First-principles data

| Compound | Space group | System | Theory | Remark | Result |
|---|---|---|---|---|---|
| TiSi | Pnma | Si vacancy | r2SCAN | - | ΔV_rel, 96-site supercell -3.4 Å3 |
| gas-phase ligand exchange between TaI5 and BH3 to form TaHI4 and BH2I | - | - | collision-limit rate theory on r2SCAN-D4//ωB97X-D3(BJ) | not checked against measurements; no saddle was found, and the real rate may be far lower; one step's saddle wasn't found in DFT | log10 of an upper bound on the high-pressure-limit rate coefficient in cm³ molecule⁻¹ s⁻¹ at 100 °C -10.5; log10 of an upper bound on the high-pressure-limit rate coefficient in cm³ molecule⁻¹ s⁻¹ at 200 °C -10.0; log10 of an upper bound on the high-pressure-limit rate coefficient in cm³ molecule⁻¹ s⁻¹ at 300 °C -9.6; log10 of an upper bound on the high-pressure-limit rate coefficient in cm³ molecule⁻¹ s⁻¹ at 400 °C -9.4 |
| amorphous Al2O3 film surface with an areal OH density of 7.2/nm² | - | reaction O-H* + GaMe3 → O-GaMe2* + CH4 (GaMe3 = trimethylgallium) at a full inhibitor layer of aniline (bound by aniline + OH* → C6H6N* + H2O; 4.5 per nm²), less one molecule per cell,, 1.11 nm² cell, gas at 10 Pa | transition-state theory on rev-vdW-DF2//r2SCAN+rVV10 | not checked against measurements; one patch of a glass that a learned potential made; the slab has a lower form; with estimated vibrations | −k_B d ln k_des/d(1/T) of the gaseous product at 250 °C 0.06 eV; log10 k in s⁻¹ for the product desorption step at 250 °C 11.9 |
| regular Sn-Al bond with added H near the interface of amorphous Al2O3 on SnO(001) | - | 0.7 Å into the SnO from interface 1 | r2SCAN+rVV10 | one site in one model; the passivant doesn't stay bonded at the defect; the defect moves or rebonds away from this site; this method missed its lab check | relaxed O-H bond length, charge +1 0.983 Å; O-H stretch harmonic vibrational frequency in the +1 charge state 3393 cm^-1; anharmonic O–H stretch-mode frequency at charge state +1 3108 cm^-1; harmonic O-D stretch wavenumber at charge state +1 2470 cm^-1; anharmonic O-D stretch wavenumber at charge state +1 2320 cm^-1 |
| ruthenium on the Al sublattice at the Σ3 (112)[1-10] symmetric tilt grain boundary in RuAl with the CsCl structure | - | 1.15 solute atoms per nm² | r2SCAN | not checked against measurements | lowest segregation energy relative to the same kind of site in bulk RuAl (negative if bound) -0.98 eV |
| Si0.5Ge0.5(100)-(2×1), with one F on each dimer atom | - | etch step F2(g) → F (on a further Si and a further Ge) + F (on its neighbour Ge), with the surface's Si-Ge parted (the first reaction of F2 near the Ge-Ge back bond of (*Ge)2(*SiF)GeF), 1.22 nm² cell | transition-state theory on HSE06-D3(BJ)//r2SCAN+rVV10 | r2SCAN+rVV10 missed its lab check on barriers; another bond may react more easily; one random arrangement of the alloy | log10 of the rate in s⁻¹ at which a free site reacts over the barrier with the gas at 1 Torr, 25 °C 1.0; log10 of the rate in s⁻¹ at which a free site reacts over the barrier with the gas at 1 Torr, 250 °C 1.9; log10 of the rate in s⁻¹ at which a free site reacts over the barrier with the gas at 1 Torr, 600 °C 2.5 |
| water-induced Ge–Si bond scission in aqueous GeH(OH)2-SiH3 (a molecular model of SiGe) | - | 3 further explicit waters, in pure water, direct path with no adduct | PBE0-D3(BJ)/SMD//B3LYP-D4 | this method missed its lab check; the change with temperature is unreliable; ωB97M-V's barriers for Ge and SiGe are far above those from measured etch rates | decadic logarithm of the Eyring–Polanyi rate per bond in s⁻¹ at 80 °C in neat water -11.6; decadic logarithm of the Eyring–Polanyi rate per bond in s⁻¹ at 160 °C in neat water -8.7 |
| gas-phase reaction MoCp(CO)2(NO) → MoCp(CO)2 + NO | - | - | a collision-limit estimate on CCSD(T)//PBE0-D3(BJ) | not checked against measurements; a ground state's spin is unsure | upper-bound log10 k(p→∞) at 200 °C, with k in s⁻¹ -19.6; upper-bound log10 k(p→∞) at 300 °C, with k in s⁻¹ -12.9; upper-bound log10 k(p→∞) at 400 °C, with k in s⁻¹ -8.1 |